Calculated properties

- the reaction Ti(cyclo[CCHCHCHCH])(CH3)2(Cp)* → Ti(CH3)2(Cp)* + cyclo[CCHCHCHCH]* on N/Ti-terminated TiN(100): harmonic transition-state theory on RPBE//rev-vdW-DF2 (remark: only an estimate, as no saddle converged) log10 of the rate constant of the forward reaction in s⁻¹ at 200 °C 11.1, log10 of the rate constant of the forward reaction in s⁻¹ at 300 °C 11.6, log10 of the rate constant of the forward reaction in s⁻¹ at 400 °C 11.9
- splitting of Al(CH2CHCH2)(C2H5)* into Al(C2H5)* + CH2CHCH2* on the mixed aluminum/nickel-terminated NiAl(110) surface: harmonic transition-state theory on rev-vdW-DF2 (remark: this method missed its lab check on barriers; no saddle was found on the path) log10 of the rate constant of the forward reaction in s⁻¹ at 200 °C 10.2, log10 of the rate constant of the forward reaction in s⁻¹ at 300 °C 10.7, log10 of the rate constant of the forward reaction in s⁻¹ at 400 °C 11.0, log10(k_rev/s⁻¹) at 300 °C, per site at unit coverages 11.1
- MoO2Cl2* dissociation into MoO2Cl* and Cl* on the Si-terminated (112) surface of tetragonal MoSi2 with 7.3 preadsorbed O atoms per nm², 1.24 nm² cell: harmonic transition-state theory on optB88-vdW//rev-vdW-DF2 (remark: the same calculation in rev-vdW-DF2 missed its lab check on clean surfaces' barriers; the surface itself rearranges; an adsorbed state may be short-lived; it may split as it lands; the layer has a lower arrangement that the search missed; may include a further rebuilding of the surface; may be too fast, as any rise to the separated fragments isn't counted) log10 of the rate constant of the forward reaction in s⁻¹ at 200 °C 11.0, log10 of the rate constant of the forward reaction in s⁻¹ at 300 °C 11.3, log10 of the rate constant of the forward reaction in s⁻¹ at 400 °C 11.5
- conversion of surface-bound N(CH3)2 and N2H4 into surface-bound HN(CH3)2 and NH2NH on Mo(110): harmonic transition-state theory on RPBE//rev-vdW-DF2 log10 of the forward rate constant in s⁻¹ at 200 °C, per site at unit coverages 7.8, log10 of the forward rate constant in s⁻¹ at 300 °C, per site at unit coverages 8.6, log10 of the forward rate constant in s⁻¹ at 400 °C, per site at unit coverages 9.2, log10(k_rev/s⁻¹) at 300 °C, per site at unit coverages 3.4
- reaction Al(CH3CH(CH2)CH3)Br2* → AlBr2* + CH3CH(CH2)CH3* on Al/Sc-terminated Al3Sc(111): harmonic transition-state theory on r2SCAN+rVV10//rev-vdW-DF2 (remark: the same calculation in rev-vdW-DF2 missed its lab check on barriers) log10 of the rate constant of the forward reaction in s⁻¹ at 200 °C 0.9, log10 of the rate constant of the forward reaction in s⁻¹ at 300 °C 2.9, log10 of the rate constant of the forward reaction in s⁻¹ at 400 °C 4.2, log10(k_rev/s⁻¹) at 300 °C, per site at unit coverages 5.8, log10 of the reaction probability per incident gas molecule at 300 °C 0.0
- the reaction CH2CCH* → CHCCH* + H* on Al-terminated RuAl(100): harmonic transition-state theory on rev-vdW-DF2 (remark: this method missed its lab check on barriers) log10 of the rate constant of the forward reaction in s⁻¹ at 200 °C -0.9, log10 of the rate constant of the forward reaction in s⁻¹ at 300 °C 1.6, log10 of the rate constant of the forward reaction in s⁻¹ at 400 °C 3.3, log10(k_rev/s⁻¹) at 300 °C, per site at unit coverages 4.7
- elementary step *Al(Me-amd)(C2H5) → *Al(Me-amd) + *C2H5 over Al/Co-terminated CoAl(110), Me-amd: N,N'-dimethylacetamidinate: harmonic transition-state theory on RPBE//rev-vdW-DF2 log10 of the rate constant of the forward reaction in s⁻¹ at 200 °C 13.0, log10 of the rate constant of the forward reaction in s⁻¹ at 300 °C 13.1, log10 of the rate constant of the forward reaction in s⁻¹ at 400 °C 13.1, log10(k_rev/s⁻¹) at 300 °C, per site at unit coverages 6.5
- *CH3CH2CH2CH2 → *CH3CH2CH2CH + *H on theta-CuAl2(001) (Al-terminated): harmonic transition-state theory on optB88-vdW//rev-vdW-DF2 (remark: the same calculation in rev-vdW-DF2 missed its lab check on barriers) log10 of the rate constant of the forward reaction in s⁻¹ at 200 °C -1.9, log10 of the rate constant of the forward reaction in s⁻¹ at 300 °C 0.8, log10 of the rate constant of the forward reaction in s⁻¹ at 400 °C 2.6, log10(k_rev/s⁻¹) at 300 °C, per site at unit coverages -0.1
- dissociation of adsorbed CH2C(O)O into adsorbed CHC(O)O and H on Ir(211): harmonic transition-state theory on optB88-vdW//rev-vdW-DF2 (remark: the same calculation in rev-vdW-DF2 missed its lab check on barriers) log10 of the rate constant of the forward reaction in s⁻¹ at 200 °C 7.0, log10 of the rate constant of the forward reaction in s⁻¹ at 300 °C 8.2, log10 of the rate constant of the forward reaction in s⁻¹ at 400 °C 9.1, log10(k_rev/s⁻¹) at 300 °C, per site at unit coverages 6.8
- the reaction SiCl2I* → SiCl2* + I* on Si-terminated NiSi2(111): harmonic transition-state theory on rev-vdW-DF2 (remark: this method missed its lab check on barriers) log10 of the rate constant of the forward reaction in s⁻¹ at 200 °C 5.1, log10 of the rate constant of the forward reaction in s⁻¹ at 300 °C 6.4, log10 of the rate constant of the forward reaction in s⁻¹ at 400 °C 7.3, log10(k_rev/s⁻¹) at 300 °C, per site at unit coverages 5.8
- reaction Ta(N(CH3)2)* → Ta(CH3NCH2)* + H* on N-terminated ε-TaN(10-11): harmonic transition-state theory on rev-vdW-DF2 (remark: this method missed its lab check on barriers; the barrier may be too low, as DFT didn't follow the whole path) log10 of the rate constant of the forward reaction in s⁻¹ at 200 °C 8.4, log10 of the rate constant of the forward reaction in s⁻¹ at 300 °C 9.1, log10 of the rate constant of the forward reaction in s⁻¹ at 400 °C 9.6, log10(k_rev/s⁻¹) at 300 °C, per site at unit coverages -0.1
- reaction Ni(tmeda)* → Ni* + tmeda* on Ni/Si-terminated NiSi(111), tmeda: tetramethylethylenediamine: harmonic transition-state theory on optB88-vdW//rev-vdW-DF2 (remark: the same calculation in rev-vdW-DF2 missed its lab check on barriers) log10 of the rate constant of the forward reaction in s⁻¹ at 200 °C 5.1, log10 of the rate constant of the forward reaction in s⁻¹ at 300 °C 6.7, log10 of the rate constant of the forward reaction in s⁻¹ at 400 °C 7.9, log10(k_rev/s⁻¹) at 300 °C, per site at unit coverages 10.4
- dissociation of adsorbed CH3CC into adsorbed CH2CC and H on Ni(111): harmonic transition-state theory on rev-vdW-DF2 (remark: this method missed its lab check on barriers) log10 of the rate constant of the forward reaction in s⁻¹ at 200 °C 5.9, log10 of the rate constant of the forward reaction in s⁻¹ at 300 °C 7.1, log10 of the rate constant of the forward reaction in s⁻¹ at 400 °C 7.9, log10(k_rev/s⁻¹) at 300 °C, per site at unit coverages 8.1
- reaction Ru(tmm)(CO)2* → Ru(CO)2* + tmm* on Ru(0001) precovered with 9.8 O per nm², 1.02 nm² cell, tmm: trimethylenemethane: harmonic transition-state theory on r2SCAN+rVV10//rev-vdW-DF2 (remark: the same calculation in rev-vdW-DF2 missed its lab check on clean surfaces' barriers; the layer rearranges into a higher form than its reference, and a lower one may exist; the barrier may be too low, as DFT didn't follow the whole path; DFT didn't follow the whole path) log10 of the rate constant of the forward reaction in s⁻¹ at 200 °C -21.8, log10 of the rate constant of the forward reaction in s⁻¹ at 300 °C -15.9, log10 of the rate constant of the forward reaction in s⁻¹ at 400 °C -11.7, log10(k_rev/s⁻¹) at 300 °C, per site at unit coverages -22.4
- surface reaction SiH2CH3(a) → SiHCH3(a) + H(a) on the Si termination of TiSi(210) (unit cell axes b < c < a): harmonic transition-state theory on optB88-vdW//rev-vdW-DF2 (remark: the same calculation in rev-vdW-DF2 missed its lab check on barriers) log10 of the rate constant of the forward reaction in s⁻¹ at 200 °C 10.7, log10 of the rate constant of the forward reaction in s⁻¹ at 300 °C 11.2, log10 of the rate constant of the forward reaction in s⁻¹ at 400 °C 11.5, log10(k_rev/s⁻¹) at 300 °C, per site at unit coverages 12.2
- AlFI(ads) → AlF(ads) + I(ads) on IrAl(110) with mixed Al/Ir termination: harmonic transition-state theory on RPBE//rev-vdW-DF2 (remark: DFT didn't follow the whole path) log10 of the rate constant of the forward reaction in s⁻¹ at 200 °C 10.5, log10 of the rate constant of the forward reaction in s⁻¹ at 300 °C 10.8, log10 of the rate constant of the forward reaction in s⁻¹ at 400 °C 11.0, log10(k_rev/s⁻¹) at 300 °C, per site at unit coverages 6.9
- the reaction SiC* → C* + Si* on Si-terminated TaSi2(10-12): harmonic transition-state theory on r2SCAN+rVV10//rev-vdW-DF2 (remark: the same calculation in rev-vdW-DF2 missed its lab check on barriers; the saddle has no imaginary mode on a rigid slab; the surface itself rearranges) log10 of the rate constant of the forward reaction in s⁻¹ at 200 °C -1.6, log10 of the rate constant of the forward reaction in s⁻¹ at 300 °C 1.0, log10 of the rate constant of the forward reaction in s⁻¹ at 400 °C 2.8
- cleavage of one I atom from adsorbed ScI3 to form ScI2* and I* on the Sc/Si termination of ScSi(010) (axes chosen so that c < a < b): harmonic transition-state theory on rev-vdW-DF2 (remark: this method missed its lab check on barriers) log10 of the rate constant of the forward reaction in s⁻¹ at 200 °C 4.3, log10 of the rate constant of the forward reaction in s⁻¹ at 300 °C 5.8, log10 of the rate constant of the forward reaction in s⁻¹ at 400 °C 6.8, log10 of the reaction probability per incident gas molecule at 300 °C 0.0
- scission of COH* into CO* and H* on the (011) face of PtSi terminated by Si (axes b < a < c): harmonic transition-state theory on RPBE//rev-vdW-DF2 (remark: the surface itself rearranges) log10 of the rate constant of the forward reaction in s⁻¹ at 200 °C 7.4, log10 of the rate constant of the forward reaction in s⁻¹ at 300 °C 8.4, log10 of the rate constant of the forward reaction in s⁻¹ at 400 °C 9.0, log10(k_rev/s⁻¹) at 300 °C, per site at unit coverages -4.8
- the reaction CH2CHCHCH2O* + O* → CH2CHCHCHO* + OH* on Rh(111): harmonic transition-state theory on rev-vdW-DF2 (remark: this method missed its lab check on barriers; a lower path, on which other bonds change too, may exist; only an estimate, as no saddle converged) log10 of the forward rate constant in s⁻¹ at 200 °C, per site at unit coverages 2.2, log10 of the forward rate constant in s⁻¹ at 300 °C, per site at unit coverages 4.2, log10 of the forward rate constant in s⁻¹ at 400 °C, per site at unit coverages 5.6, log10(k_rev/s⁻¹) at 300 °C, per site at unit coverages 0.7
- the reaction SiFI2* → SiFI* + I* on Si-terminated Mo3Si(110): harmonic transition-state theory on r2SCAN+rVV10//rev-vdW-DF2 (remark: the same calculation in rev-vdW-DF2 missed its lab check on barriers) log10 of the rate constant of the forward reaction in s⁻¹ at 200 °C 10.3, log10 of the rate constant of the forward reaction in s⁻¹ at 300 °C 10.7, log10 of the rate constant of the forward reaction in s⁻¹ at 400 °C 11.0, log10(k_rev/s⁻¹) at 300 °C, per site at unit coverages 11.5
- dissociation of adsorbed CH3CH2OH into adsorbed CH3CH2O and H on Co(0001): harmonic transition-state theory on RPBE//rev-vdW-DF2 log10 of the rate constant of the forward reaction in s⁻¹ at 200 °C 5.1, log10 of the rate constant of the forward reaction in s⁻¹ at 300 °C 6.5, log10 of the rate constant of the forward reaction in s⁻¹ at 400 °C 7.4, log10(k_rev/s⁻¹) at 300 °C, per site at unit coverages 1.6, log10 of the reaction probability per incident gas molecule at 300 °C -10.8
- the reaction CHCCHO* → CHCCH* + O* on Cu(111): harmonic transition-state theory on r2SCAN+rVV10//rev-vdW-DF2 (remark: the same calculation in rev-vdW-DF2 missed its lab check on barriers) log10 of the rate constant of the forward reaction in s⁻¹ at 200 °C -4.1, log10 of the rate constant of the forward reaction in s⁻¹ at 300 °C -1.1, log10 of the rate constant of the forward reaction in s⁻¹ at 400 °C 1.1, log10(k_rev/s⁻¹) at 300 °C, per site at unit coverages 3.4, log10 of the reaction probability per incident gas molecule at 300 °C -0.1
- the reaction CNH2* → NH2* + C* on Si/Ti-terminated C54-TiSi2(131) (axes a < b < c): harmonic transition-state theory on r2SCAN+rVV10//rev-vdW-DF2 (remark: the same calculation in rev-vdW-DF2 missed its lab check on barriers; the surface itself rearranges) log10 of the rate constant of the forward reaction in s⁻¹ at 200 °C 2.7, log10 of the rate constant of the forward reaction in s⁻¹ at 300 °C 4.6, log10 of the rate constant of the forward reaction in s⁻¹ at 400 °C 6.0, log10(k_rev/s⁻¹) at 300 °C, per site at unit coverages 1.6